Formula  Space group  System  Theory  Remark  Result  expt.
MnNiAs  Pnma  -  DFT (r2SCAN)  -  largest atomic moment 3.92 μB; magnetisation 1.12 T; size of the spin polarisation at Fermi level 79 %; lead of parallel spins over the best other order 19 meV per magnetic atom  -
Y3SbTe2  Immm  -  r²SCAN+rVV10  -  magnetic moment 0.00 μB per atom  -
Nb5W3  Im-3m  spin-orbit: if heavy  Eliashberg theory (on r²SCAN's linear response, with PBEsol's spin-orbit correction)  -  superconducting temperature by isotropic Eliashberg theory 2.9 K; superconducting temperature by anisotropic Eliashberg theory in r2SCAN, with any correction for spin-orbit coupling 3.2 K; electron-phonon coupling λ 0.63; logarithmic mean energy of the phonons that couple in r2SCAN, with any correction for spin-orbit coupling 15.2 meV; Sommerfeld coefficient γ in r2SCAN, with any correction for spin-orbit coupling 28.92 mJ/(mol K²); London penetration depth without defects in r2SCAN, with any correction for spin-orbit coupling 32 nm  -
Mn5Ni8Sn3  Pm-3m  -  DFT (r2SCAN)  -  volume 13.4 Å³ per atom  -
ordered CdSe0.2S0.8  R3m  -  Boltzmann equation in r²SCAN  -  ratio of the best direction's lattice thermal conductivity to the worst's at 300 K by the Boltzmann equation in r2SCAN 1.16; lattice thermal conductivity in its worst direction at 300 K by the Boltzmann equation in r2SCAN 7.33 W/(m K); mean width of the phonons, as a share of their frequency, in r2SCAN at 300 K 1.3 %; mean lattice thermal conductivity at 300 K by the Boltzmann equation in r2SCAN 8.10 W/(m K)  -
RbSrNb2O6  P4/mmm  -  r²SCAN+rVV10  -  contrast of the reflectance between polarisations at 633 nm 1 points  -
YAl7N8  Cm  -  Boltzmann equation in r²SCAN  -  ratio of the best direction's lattice thermal conductivity to the worst's at 300 K by the Boltzmann equation in r2SCAN 1.10; lattice thermal conductivity in its worst direction at 300 K by the Boltzmann equation in r2SCAN 39.14 W/(m K); mean width of the phonons, as a share of their frequency, at 300 K by the Boltzmann equation in r2SCAN 0.40 %; mean lattice thermal conductivity in r2SCAN at 300 K 41.0 W/(m K)  -
Sb3Se4  R-3m  -  r²SCAN, for the best-conducting or the mean polarisation  above a zero of ε1 at 1.03 eV that is too damped to count  energy of the lowest plasmon for the best-conducting or the mean polarisation 7.39 eV  -
wurtsalt ZnZrN2  -  -  r²SCAN+rVV10  -  calculated band gap 2.47 eV  -
CaSeO4  Pbcn  -  DFT (r2SCAN)  -  formation energy -1.64 eV per atom  CaSeO4 (phase not stated): formation enthalpy = -1120 kJ/mol
LiCuV2O6  R3  -  r²SCAN+U  -  density 4.53 g/cm³; energy above competing phases 24 meV/atom  -
CaGd2Te4  P2/m  -  Boltzmann equation in r²SCAN  -  share of the lattice thermal conductivity that is tunnelling between modes at 300 K by the Boltzmann equation in r2SCAN 2.95 %; mean width of the phonons, as a share of their frequency, at 300 K by the Boltzmann equation in r2SCAN 1.30 %  -
Ba2GeS4  Pnma  -  DFT (r2SCAN)  -  bulk modulus 35 GPa  -
YCoSi2  Cmcm  -  DFT (r2SCAN)  -  spin polarisation of the current, negative for the minority spin 0.00 %; lowest plasma frequency of any direction 2.76 eV; highest plasma frequency of any direction 5.73 eV; resistivity times mean free path 12.8 10⁻¹⁶ Ω m²; resistivity times mean free path, along the best axis 8.7 10⁻¹⁶ Ω m²; resistivity times mean free path, along the worst axis 32.8 10⁻¹⁶ Ω m²  -
La5AlSi2O13  P2_1/m  -  hybrid DFT (HSE06)  -  calculated least direct gap 6.16 eV  -
BaSrSmSbO6  F-43m  (100) surface  DFT (r2SCAN)  -  surface energy 1.10 J/m²  -